First-principles data

[r2SCAN+D3(BJ)] 2H-tungsten disulfide [No. 194], Au at the W position, 1 in 8 (remark: doubtful): net magnetic moment of the simulation cell (spin only) = 1.001 μ_B
[HSE06] (100) barite-type ClO4Tl surface, 9.3 Å film: CBM depth below vacuum = 2.06 eV
[HSE06] (100) orthorhombic AuBi2Sn surface [No. 59], 3.9 Å film (remark: doubtful: it includes the strain energy of another functional's geometry): γ_surf = 0.35 J/m^2
[DD-PBE0] tetragonal Mg6S8Zr [No. 139], Sb at the S position (6-fold site), 1 in 16 (remark: doubtful): net magnetic moment of the simulation cell (spin only) = 1 μ_B
[LDA] tetragonal Ni4Sn6Y [No. 121]: electronic density of states near the Fermi level (within about 0.4 eV) = 0.544 states/eV per atom
[HSE03] LaBiO3 [R-3], (10-11) surface, 10.2 Å film: computed direct band gap = 3.695 eV
[r2SCAN+D3(BJ)] monoclinic AcLaRb2S4 [No. 10], P at the S position (next to 2 Ac, 1 La and 3 Rb), 1 in 16: net magnetic moment of the simulation cell (spin only) = 1 μ_B, maximum atom-resolved spin moment = 0.636 μ_B
[r²SCAN] (010) monoclinic Fe3Si4 surface [No. 12], 3.6 Å film: avg. NN distance r_NN = 2.311 Å, height difference between the highest and lowest nuclei in the film = 2.087 Å, shortest interatomic distance = 2.287 Å